(100)-oriented orthorhombic holmium orthoferrite surface, terminated by 2 O over Ho, from the bulk band edges; HSE06 (remark: 4f levels left out); EA: 3.25 eV
(001)-oriented TiBi2 surface in Fddd, terminated by half a layer of Bi over Bi; r²SCAN; isotropic part of the surface stress tensor (positive for tension): 2.3 N/m
LaSbS2Br2 in P21/c, Sb vacancy, site 4e at 0.23 0.66 0.95; DD-RSH-CAM; trap level Et − Ev (+/-): 1.28 eV; trap depth Ec − Et (+/-): 2.21 eV; trap level Et − Ev (-/3-): 2.72 eV; trap depth Ec − Et (-/3-): 0.77 eV
BaNiF6 (barium hexafluoronickelate(IV)) in R-3m, (01-12) slab, terminated by F over 2 F; r2SCAN+U; calculated surface electronic gap: 1.58 eV
SrCuSb in P63/mmc, interstitial Cu; r2SCAN+rVV10 with HSE06 band edges; trap level Et − Ev (+/0): 0.20 eV; trap depth Ec − Et (+/0): 0.21 eV
(001)-oriented ordered Cd0.5Zn0.5Te surface in P-4m2, terminated by half a layer of Zn over Te; r2SCAN+rVV10; calculated surface electronic gap: 1.38 eV
(11-20)-oriented ordered CdTe0.5Se0.5 surface in R3m, terminated by Cd2TeSe over Cd2TeSe, from the bulk band edges; r2SCAN+rVV10; IP: 5.47 eV
BaGaAlTe4 in P4/nbm, La_Ba center, in the growth that favours it most; r2SCAN+rVV10 with HSE06 band edges; ΔEf(q = +1) with the Fermi energy at the VBM: -0.72 eV; ΔEf(q = 0) with the Fermi energy at the VBM: 0.91 eV
cubic scandium oxide in Ia-3, H_i-F_O associate; HSE06 (remark: shallow levels aren't counted); most positive stable charge state: 2 e; lowest stable charge state q_min: -2 e
cubic gallium arsenide, Zn_Ga-C_As associate; HSE06; Eb ((C_As-Zn_Ga)^{2-} formed from C_As^{-} + Zn_Ga^{-}, energy released on pairing): -0.39 eV
(101)-oriented GdMoO4 surface in I41/amd, terminated by Gd over 2 O; r2SCAN+U; outward displacement of the outermost Gd atoms relative to the slab centre: -0.42 angstrom
GaAl2N3 in Cc, V_N center, site 4a at 0.37 0.41 0.12; DD-RSH-CAM; trap level Et − Ev (3+/2+): 1.03 eV; trap depth Ec − Et (3+/2+): 4.32 eV; trap level Et − Ev (2+/+): 1.26 eV; trap depth Ec − Et (2+/+): 4.09 eV; trap level Et − Ev (+/0): 4.24 eV; trap depth Ec − Et (+/0): 1.10 eV